Computed values

formula, symmetry, system, method, result
ordered BaHf₀.₂₅Ti₀.₇₅O₃, I4mm, "interstitial barium diffusion, ion charge: 2, path: the easiest", HSE06 on a learned potential's paths, diffusion energy barrier 0.12 eV
Ca2Ti3O8, C2/m, -, r2SCAN meta-GGA, formation energy per atom -3.42 eV atom⁻¹